Simulation summary

[r2SCAN] Sc1 Y1 Zn17 (R3m): colour CIELAB (L*) = 81, colour CIELAB (a*) = 0.00, colour CIELAB (b*) = -6, colour CIELAB (C*) = 6